{"compound": "V_O defect in the interface region of GeO2 on Ge(110)", "system": "a-GeO2, 4.4 Å from interface 1, 2-Ge-bonded site, E_F at Ge VBM, chemical potential from the O2 molecule", "method": "hybrid DFT (HSE06)", "remark": "one site in one model; not checked against measurements", "formation energy of the +2 charge state [eV]": 3.94, "formation energy of the +1 charge state [eV]": 4.04, "formation energy of the 0 charge state [eV]": 2.90}